First-principles data

DFT (LDA) gives rutile TiO2 ((101) film, -2% epitaxial strain, P21/c structure) (remark: not checked against measurements) an E(strained) − E(stress-free) of 31.1 meV per formula unit and a mean biaxial stress (negative if compressive) of -8.5 GPa.